Simulation summary

1. 3C-SiC [F-43m], Te on C's site, charge +2: HSE06 hybrid DFT isotropic on-site force constant of Te 26.3 eV/Å²
2. diamond cubic Si [Fd-3m], Te on Si's site, charge +2: DFT (PBEsol) isotropic on-site force constant of Te 9.1 eV/Å²
3. zinc-blende indium arsenide [F$\bar{4}$3m], tellurium atom occupying an arsenic lattice site (TeAs), in the q = +1 charge state: DFT (PBEsol) (remark: the host's gap nearly or wholly closes in this functional) isotropic on-site force constant of Te 6.4 eV/Å²
4. diamond-cubic germanium, substitutional tellurium dopant (TeGe), in the q = +2 charge state: r2SCAN meta-GGA isotropic on-site force constant of Te 7.8 eV/Å²